First-principles data

Q: What does EAM (force field) give for L10 AgPd?
A: The mixing energy relative to Ag and Pd in the Fm-3m structure is 76.51 meV atom⁻¹.